Computed values

Task: estimate the rev-vdW-DF2 result for RhCl(CO)2* + Al* → Rh(CO)2* + AlCl* over Rh(211) at an Al precoverage of 5.6 per nm² (1.07 nm² cell) (remark: this method missed its lab check on clean surfaces' barriers).
Answer: TS energy shift, covered minus clean surface, gas-referenced 0.74 eV